Simulation summary

1. SrAg5 (F-43m), neutral O interstitial, 24-atom cell: DFT-LDA electronic DOS in a window of about ±0.4 eV centered on the Fermi energy 0.347 states/eV per atom